Simulation summary

With DFT-PBEsol, we obtain for Cd2RbCsP2(11-20) (P-3m1) (6.6 Å thick film) an electron affinity of 3.0 eV.
With HSE12, we obtain for CaKBr3(0001) (R-3) (14.3 Å thick film) an electron affinity of 2.6 eV.
Calculations on the (100) surface of Li2SnO3 (Cmc21) (10.1 Å film) with HSE06@PBE yield an electron affinity of 3.5 eV.
Calculations on Al2InScN4(11-20) (P3m1) (5.0 Å thick film) with DFT (r2SCAN) yield an electron affinity of 3.4 eV.
Calculations on Tl2PdCl6(110) (Fm-3m) (13.7 Å thick film) with MGGAC yield an electron affinity of 6.2 eV.
With optB88-vdW, we obtain for the (110) surface of Sr2ZnPAs (Cmc21) (4.1 Å film) an electron affinity of 2.5 eV.
With rVV10, we obtain for CdSr2O3(100) (Immm) (10.6 Å thick film) an electron affinity of 3.2 eV.
With r2SCAN+rVV10, we obtain for a two-dimensional crystal of SiTe2 (P21/c) (2-layer-thick film) an electron affinity of 4.0 eV.
With DFT-PBEsol, we obtain for the (010) surface of FeBi2F8 (C2/m) (11.0 Å film) an electron affinity of 3.9 eV.
Calculations on GaInPSb(010) (Cm) (6.3 Å thick film) with PBEsol+D3 yield an electron affinity of 4.6 eV.
Calculations on Na2KSb(110) (Fm-3m) (13.6 Å thick film) with HISS yield an electron affinity of 2.4 eV. As measured, Na2KSb (Fm-3m) has an electron affinity of 1 eV.
With DFT (r2SCAN), we obtain for a sheet of GeSe (remark: doubtful) an electron affinity of 3.3 eV.
Calculations on the (100) surface of Sr2ZnSb2 (Cmc21) (9.2 Å film) with DFT (LDA) yield an electron affinity of 3.3 eV.
Calculations on the (010) surface of LiMgCl2Br (P21/m) (11.3 Å film) with WC yield an electron affinity of 2.1 eV.
Calculations on HfCaO3(11-20) (R-3) (11.0 Å thick film) with HISS yield an electron affinity of 1.6 eV.
Calculations on ordered In0.2Ga0.8Sb(100) (I-4) (4.9 Å thick film) with HISS+SOC yield an electron affinity of 4.2 eV.